First-principles data

compound  case  theory  remark  normal stress (at 20.25% strain) [GPa]  normal stress (at 21% strain) [GPa]
Zn replacing Cu at the Σ5 [001](210) symmetrical tilt boundary of fcc Cu  Zn at one atom per 0.14 nm² of GB, loading along the GB normal at 0 K, no Poisson relaxation, 30-site bicrystal cell, narrowest dimension 3.6 Å, GB separation 12 Å, strain from clean bicrystal length L0, σ > 0 in tension  r2SCAN meta-GGA  not fully relaxed  12.5  11.2